DFT results

With HSE06 on r²SCAN geometries, we obtain for an In atom (bonded to 4 O and 1 H; to 6 O without the defect; 2.17 Å from the defect) at an O vacancy holding two H (charge 0; as two H on metals; the missing O was bonded to 2 In and 1 Ga; nearest metals Ga at 1.9 Å, In at 2.3 Å, In at 2.3 Å, In at 3.5 Å and Zn at 4.0 Å) in amorphous InGaZnO4 of low density (4.75 g/cm³) (remark: such values missed their lab check, which had only other elements; a learned potential made the glass) a quadrupole coupling C_Q of ¹¹⁵In of 512 MHz.